Calculated properties

formula  symmetry  system  functional  resistivity times mean free path, ρλ (in the basal plane) [10⁻¹⁶ Ω m²]  resistivity times mean free path, ρλ (along c) [10⁻¹⁶ Ω m²]  energy relative to the unstrained cell [meV/atom]  uniaxial stress, positive in tension [GPa]
LaCu2  P6/mmm  +1.6% uniaxial strain along [0001]  PBEsol  9.616  15.49  0.948  0.755